Calculated properties

| crystal | system | functional | remark | ΔE relative to the wurtzite film [meV per formula unit] |
|---|---|---|---|---|
| cadmium-doped ZnO, hexagonal BN-like polymorph with planarity enforced, 8.33% cation-site doping | in-plane lattice fixed to that of wurtzite (0001) at -3% biaxial strain, one Zn₄₄Cd₄O₄₈ special quasirandom structure | DFT-LDA | not checked against measurements | 366.7 |
| layered hexagonal AlN co-doped with 16.7 cat% Mg and 16.7 cat% Hf, held flat | in-plane lattice fixed to that of wurtzite (0001) at +2% biaxial strain, one Al₃₂Mg₈Hf₈N₄₈ special quasirandom structure | r2SCAN meta-GGA | not checked against measurements | 144.1 |
| lutetium-doped GaN, hexagonal BN-like polymorph with planarity enforced, 33.3% cation-site doping | in-plane lattice fixed to that of wurtzite (0001) at 0% biaxial strain, one Ga₃₂Lu₁₆N₄₈ special quasirandom structure | r²SCAN+rVV10 | not checked against measurements | 342.5 |
| layered hexagonal (held flat) AlN with Ca on 16.7% of the cation sites and Si on 16.7% of the cation sites | clamped to the wurtzite phase's (0001) plane at 0% biaxial strain, one quasi-random Al32Ca8Si8N48 cell | DFT-LDA | not checked against measurements | 445.9 |
| AlN with 6.25% cation-site Hf doping compensated by 2.08% cation-site vacancies in the layered-hexagonal (h-BN-type) phase, layers held planar | in-plane lattice fixed to that of wurtzite (0001) at +1% biaxial strain, one Al₄₄Hf₃N₄₈ special quasirandom structure | DFT-LDA | not checked against measurements | 255.2 |
| AlN with 6.25% cation-site Zr doping compensated by 2.08% cation-site vacancies in the layered-hexagonal (h-BN-type) phase, layers held planar | in-plane lattice fixed to that of wurtzite (0001) at +1% biaxial strain, one Al₄₄Zr₃N₄₈ special quasirandom structure | GGA-PBEsol | not checked against measurements | 226.8 |